When an O atom (bonded to 2 In, 1 Ga and 1 Zn; 3.15 Å from the defect) at an O vacancy (charge +2; the missing O was bonded to 1 In, 1 Ga and 2 Zn; nearest metals Zn at 2.2 Å, Ga at 2.3 Å, Zn at 2.4 Å, In at 2.6 Å and Zn at 3.4 Å) in amorphous mixed oxide of indium, gallium and zinc in the atomic proportions 2:1:3 is calculated with r²SCAN (remark: such values missed their lab check; a learned potential made the glass), the nuclear quadrupole coupling constant C_Q of ¹⁷O is 2.70 MHz and the quadrupolar asymmetry parameter ηQ is 0.51.
We ran HSE06 on r²SCAN geometries on an O atom (bonded to 4 Zn; 3.02 Å from the defect) at interstitial H (charge -1; as H on metal; nearest metals Ga at 1.6 Å, Zn at 1.7 Å, Zn at 2.8 Å, Ga at 3.1 Å and Zn at 3.4 Å) in amorphous Ga-Zn-O with Ga:Zn = 1:2 (remark: such values missed their lab check; a learned potential made the glass; usually not the lowest form at this charge; includes a lasting rearrangement of the glass; the sign means little, as η is near 1) and found that its nuclear quadrupole coupling constant C_Q of ¹⁷O is -2.00 MHz.